{"formula": "BaGd2O4", "sg": "Pnma", "xc": "r²SCAN", "hole mass along the b-axis [m0]": 4.5, "hole effective mass along [001] [m0]": 4.6, "a-axis hole mass mh,a [m0]": 12}
{"formula": "MnMg₂Br₆", "sg": "P3̄1m", "xc": "r²SCAN+U+rVV10", "hole eff. mass (ab plane) [m0]": 6.5, "hole effective mass along [001] [m0]": 42}